crystal & symmetry & functional & signed inversion gap at the r2SCAN level (positive if normal, negative if inverted) [eV] \\
\hline
KSbTe & P21/m & r2SCAN with spin-orbit coupling & 0.00 \\
CsNaLu$_2$Te$_4$ (cesium sodium lutetium telluride) & No. 194 & r2SCAN with spin-orbit coupling & 2.03 \\
BiSbTe$_3$ & No. 10 & r2SCAN with spin-orbit coupling & -0.27 \\